Calculated properties

At the HSE06 ΔSCF level, a Si atom (bonded to 3 N at 1.74 to 1.77 Å and 1 Se at 2.19 Å; bonded to the added Se; 6.0 Å into the amorphous Si3N4 from the other interface) at an N dangling bond (backed by two Si) with Se in place of the N (charge 0; 5.6 Å into the amorphous Si3N4 from the interface) in a stack of SiO2 on Si3N4 (remark: atoms' shifts narrowly missed their lab check; one small model of the interface; the frozen core made Si's shifts 12% too large in test molecules) shows a Si 2p core-level shift relative to the same atom in the defect-free structure of -0.32 eV.
According to HSE06 ΔSCF, a Si atom (bonded to 3 O at 1.66 to 1.67 Å and 1 Hf at 3.08 Å; 1.4 Å from the defect's centre; 2.6 Å into the amorphous SiO2 from the Si/SiO2 interface at the channel's lower face) at an O vacancy (charge 0; 2.6 Å into the amorphous SiO2 from the SiO2/HfO2 interface nearest the channel's lower face) in a stack of HfO2/SiO2 (IL)/Si(001) (remark: atoms' shifts narrowly missed their lab check; one small model of the interface; the frozen core made Si's shifts 12% too large in test molecules; includes this model's interface dipole) has a ΔBE(Si 2p) vs. the interior mean of defect-free Si of 1.39 eV.
According to HSE06 ΔSCF on r2SCAN geometries, the Be(C) defect in 4H-SiC (4H polytype, charge +4, on the C site with 4 Si at 1.89 Å, atom: Si with 3 C at 1.82 to 1.89 Å and 1 Be at 2.32 Å, 2.1 Å from the defect) (remark: such values missed their lab check; the frozen core may make Si's shifts 10 to 20% too large) has a Si 2p core-level shift relative to the same site in the perfect crystal of 1.97 eV and a Si 2p XPS chemical shift vs. the mean of all silicon sites in the defect-free crystal of 1.99 eV.
According to HSE06 ΔSCF, an added Si atom (bonded to 4 Si at 2.15 to 2.17 Å; 3.7 Å into the 4H-SiC from the interface) at Si on C's site (charge 0; 3.7 Å into the 4H-SiC from the interface) in a stack of 4H-SiC(11-20) with an overlayer of SiO2 (remark: atoms' shifts narrowly missed their lab check; one small model of the interface; the frozen core made Si's shifts 12% too large in test molecules) has a ΔBE(Si 2p) vs. the interior average of defect-free 4H-SiC of -3.00 eV.
According to HSE06 ΔSCF, a Si atom (bonded to 1 N at 1.87 Å and 3 Si at 2.42 to 2.45 Å; bonded to the added N; 1.8 Å into the Si from the interface) at a Si dangling bond (backed by three Si, a centre of the Pb family) with N in place of the Si (charge 0; 0.8 Å into the Si from the interface) in a stack of Si4O5N2-on-silicon system with (001) substrate orientation (remark: atoms' shifts narrowly missed their lab check; one small model of the interface; the frozen core made Si's shifts 12% too large in test molecules) has a Si 2p core-level shift relative to the same atom in the defect-free structure of 1.11 eV.
According to PBEsol ΔSCF on HSE06 geometries, a Si atom (bonded to 3 Si at 2.37 to 2.38 Å; 3.8 Å from the defect's centre; 1.7 Å into the Si0.75Ge0.25 from the interface) at a Si vacancy (charge 0; 2.0 Å into the Si0.75Ge0.25 from the interface) in a stack of SiO2/strained-Si0.75Ge0.25(001) (in-plane lattice constant of Si) (remark: atoms' shifts narrowly missed their lab check; one small model of the interface; the alloy is an ordered stand-in; atoms move off their sites; the frozen core made Si's shifts 12% too large in test molecules) has a ΔEB(Si 2p) with respect to the mean EB inside the Si0.75Ge0.25 without the defect of -0.59 eV, a Si 2p binding energy shift due to initial-state effects, relative to the line averaged over the Si0.75Ge0.25 interior before the defect is introduced of -0.54 eV and a final-state shift ΔE_fin(Si 2p) relative to the defect-free Si0.75Ge0.25 interior mean of -0.05 eV.
According to PBEsol ΔSCF on r2SCAN geometries, a nearest-neighbor Si(La)–Si(La) pair in A-La2O3 (charge 0, atom: Si with 3 O at 1.72 to 1.81 Å and 1 La at 3.23 Å, part of the defect) (remark: such values missed their lab check; the frozen core may make Si's shifts 10 to 20% too large) has a Si 2p XPS chemical shift vs. Si on the La site (q = +1) of -1.38 eV.
At the HSE06 ΔSCF level, a Si atom (bonded to 1 O at 1.64 Å and 3 Si at 2.35 to 2.41 Å; bonded to the added O; 1.3 Å into the Si from the interface) at a Si dangling bond (backed by three Si) with added OH (charge 0; 0.1 Å into the Si from the interface) in a stack of nitrided SiO2/Si(001) (remark: atoms' shifts narrowly missed their lab check; one small model of the interface; the frozen core made Si's shifts 12% too large in test molecules) shows a ΔBE(Si 2p) vs. the interior mean of defect-free Si of 0.77 eV.